With r²SCAN, we obtain for MgPt2In2 [Pmmn] a C44 of 42.9 GPa, a C55 of 49.3 GPa and a C66 of 5.6 GPa.

Calculations on Ga(IO3)3 [P63, #173] with r²SCAN yield a heat of formation of -0.62 eV/atom.